## zinc-blende ZnSe, Au_Zn center, lowest-energy configuration for each charge state
DD-r2SCAN results
remark: not checked against measurements
lowest eigenvalue of the elastic dipole tensor in charge state +1, with the Fermi level at the VBM (positive for lattice expansion): 0.9 eV
P2 (principal elastic dipole components ordered P1 ≤ P2 ≤ P3, positive = expansive), q = +1, EF = E_VBM: 1.7 eV
largest elastic dipole eigenvalue at charge +1, Fermi energy at the valence-band maximum (positive if the lattice expands): 6.9 eV

## indium zinc oxide (amorphous, 2 In per 1 Zn), Zn atom (bonded to 4 O; 2.17 Å from the defect) at interstitial H (charge -1; as a hydroxyl; nearest metals Zn at 2.2 Å, In at 2.3 Å, In at 2.4 Å, In at 2.6 Å and Zn at 2.7 Å)
DFT-r2SCAN results
remark: such values missed their lab check; a learned potential made the glass; it may ionize in a larger cell; metals trap two of the electrons, and in HSE06 such forms are almost never as stable as charge +1; includes a lasting rearrangement of the glass
nuclear quadrupole coupling constant C_Q of ⁶⁷Zn: 26.2 MHz
electric field gradient asymmetry parameter: 0.12

## ZnS(110) (B3 structure) with a partially dissociated H₂S layer (1:1 with surface Zn, one-third present as SH + H), band of the S-H stretch of weakly hydrogen-bonded SH2 bonded to Zn (the 3rd highest in wavenumber of 4 such; one mode per cell), 1.2 nm² per periodic cell
rev-vdW-DF2 results
mean length of the bonds involved in the stretch: 1.385 Å

## RuF₅ on Ru/Si-terminated RuSi(110) (CsCl type) with 10.3 H/nm² precoverage, slab cell with a surface area of 0.97 nm²
RPBE//rev-vdW-DF2 results
remark: the same calculation in rev-vdW-DF2 missed its lab check on clean surfaces; the layer rearranges into a higher form than its reference, and a lower one may exist; it may split as it lands; an adsorbed state may be short-lived
shift in adsorption energy vs. the clean surface (positive if weaker): 0.12 eV

## vacant oxygen site near the boundary between the HfO₂ overlayer and gallium-terminated GaAs(001), 0.4 Å into the amorphous HfO2 from interface 2, the lower cation-terminated (001) face of GaAs against HfO2, at a site bonded to 2 Ga + 1 Hf
HISS results
remark: one site in one model; one charge is only metastable; the same calculation in HSE06 missed its lab check
+1/0 CTL relative to the GaAs VBM: -0.02 eV
0/-1 CTL relative to the GaAs VBM: 2.08 eV
0/-2 CTL relative to the GaAs VBM: 2.00 eV
-1/-2 CTL relative to the GaAs VBM: 1.92 eV

## indium gallium oxide (amorphous, 1 In per 1 Ga), O atom (bonded to 1 In and 2 Ga; to 1 In and 3 Ga without the defect; 3.74 Å from the defect) at interstitial H (charge -1; as a hydroxyl; nearest metals In at 2.5 Å, In at 2.5 Å, In at 2.6 Å, In at 2.8 Å and Ga at 3.0 Å)
LAK on r2SCAN geometries results
remark: such values missed their lab check; a learned potential made the glass; metals trap two of the electrons, and in HSE06 such forms are almost never as stable as charge +1; includes a lasting rearrangement of the glass
C_Q(¹⁷O): 5.18 MHz

## cubic Y₂O₃ (No. 206), Cl_O center, net magnetization 1 μB (q = 0), 2 μB (q = -1)
DFT-r2SCAN results
remark: such values missed their lab check
Franck–Condon energy EFC in final charge state 0, from the ground-state geometry of initial charge state -1: 1.17 eV
dimensionless Huang–Rhys coupling constant S for the defect relaxing in charge state 0 from its charge -1 geometry: 31
effective phonon energy ħΩ in charge state 0, along the 0/-1 configuration coordinate: 33 meV
effective phonon energy ħΩ in charge state -1, along the 0/-1 configuration coordinate: 32 meV

## ferroelectric Pca2_1 HfO₂(111) film sandwiched between Ru(0001) electrodes under short-circuit conditions, 6 cation planes thick, hcp Ru strained to fit the film, abrupt single-domain model, polarization counted from cubic fluorite, with 1/2 O removed and 1/2 F added for each outermost cation at its top interface
LDA on r2SCAN+rVV10 geometries results
remark: not checked against measurements
polarisation-induced change in mean electron barrier Δφn (both interfaces, up state minus down state): 0.04 eV
Eup − E_down per unit area: -0.10 J m-2

## baddeleyite-type HfO₂, (La_Hf–Ta_Hf) defect complex, charge +1, spin 1/2, about C1 symmetry, nucleus: La with 7 O at 2.29 to 2.42 Å, part of the defect, 2.35 Å from the atom with the most spin
DD-PBE0 on HSE06 geometries results
remark: the isotropic part lacks core polarization
isotropic HFCC for lanthanum-139: 121 MHz
lanthanum-139 axial hyperfine parameter b (with A∥ = a + 2b): 39.7 MHz

## OH-terminated α-cristobalite SiO₂(101) with 4.9 single Si-OH groups per nm², band of the bend of OH bonded to Hf and Si (one mode per cell) at the reacting site before the step O-HfCl2(OH)* + H2O → O-HfCl(OH)2* + HCl (earlier: HfCl4 binds at O-H and loses Cl as HCl, then H2O replaces the grafted group's Cl with OH, releasing HCl), 1.6 nm² per periodic cell
rev-vdW-DF2 results
remark: not checked against measurements
IR intensity per cell with the field normal to the surface: 210 km/mol

## H/Si(110) at a coverage of one H on every top-layer Si atom, etch step (*Si)(*SiH)2SiBr + H2O(g) → (*Si)(*SiH)SiBr(OH) + *SiH2 (H2O breaking the Si-Si chain bond), A_cell = 1.25 nm²
rev-vdW-DF2//r2SCAN+rVV10 results
remark: r2SCAN+rVV10 missed its lab check on barriers
activation energy from the adsorbed state: 2.32 eV
E(TS) − E(separated reactants): 2.14 eV
reverse barrier: 1.46 eV

## gaseous AlCl3(NH3), name: amminetrichloroaluminium
G0W0@ωB97X-D3(BJ)//ωB97X-D3(BJ) results
remark: not checked against measurements
vertical ionization energy from occupied level 2 (counted from the HOMO, degenerate levels as one): 11.6 eV
vertical ionization energy from occupied level 3 (counted from the HOMO, degenerate levels as one): 11.9 eV
vertical ionization energy from occupied level 4 (counted from the HOMO, degenerate levels as one): 11.9 eV
vertical ionization energy from occupied level 5 (counted from the HOMO, degenerate levels as one): 13.1 eV
vertical ionization energy from occupied level 6 (counted from the HOMO, degenerate levels as one): 14.1 eV
vertical ionization energy from occupied level 7 (counted from the HOMO, degenerate levels as one): 16.6 eV

## AlN(101̄0) surface with each top-layer Al capped by one OH and each top-layer N by one H, band of the symmetric Hf-N stretch of N bonded to two C and Hf (mixed with the rock of CH3 bonded to N; symmetric N-C stretch of CH3 bonded to N; one mode per cell) at the reacting site after the step O-H* + Hf(NMe2)4 → O-Hf(NMe2)3* + HNMe2, 0.9 nm² per periodic cell
DFT-PBEsol results
remark: the product may have lower forms
mean length of the bonds involved in the stretch: 2.055 Å

## stepped V(110) surface with a single Au adatom at a close-packed step
r2SCAN+rVV10 results
remark: this method missed its lab check on barriers
energy barrier for hops parallel to the step, at its lower edge: 0.292 eV
activation energy for hopping down over the step edge, starting at the upper edge: 0.846 eV
activation energy for step descent via the exchange mechanism, starting at the upper edge: 0.271 eV

## HfSiO4 (I41/amd), F on O's site next to Si on Hf's site, charge +2, spin 1/2, about C1 symmetry, nucleus: Hf with 8 O at 2.05 to 2.56 Å, 2.15 Å from the atom with the most spin
PBEsol on HSE06 geometries results
remark: the isotropic part lacks core polarization
isotropic hyperfine coupling constant of ¹⁷⁷Hf: -11.1 MHz
dipolar ¹⁷⁷Hf hyperfine coupling constant T (A∥ = a_iso + 2T): 0.23 MHz

## gaseous BCl2(NC4H8), name: dichloro(pyrrolidino)borane
ωB97X-D3(BJ) results
q_Hirshfeld(B): 0.15 e
Hirshfeld charge q(Cl) per atom: -0.10 e
Hirshfeld charge on the pyrrolidino ligand: 0.05 e